DFT results

F-decorated O vacancy near the interface of amorphous HfO₂ on amorphous In₃GaZn₂O₈, in the amorphous In₃GaZn₂O₈, 0.5 Å away from interface 1
functional: DFT (r2SCAN)
remark: one site in one model; shallow levels aren't counted
stable charge across the gap of amorphous In3GaZn2O8: 1 e

an O vacancy near the interface of amorphous Al2O3 on amorphous In3GaZn2O8, 6.7 Å into the amorphous In3GaZn2O8 from interface 2
functional: HISS
remark: one site in one model; shallow levels aren't counted; the defect moves or rebonds away from this site; a lower structure may be missing
stable charge across the gap of amorphous In3GaZn2O8: 2 e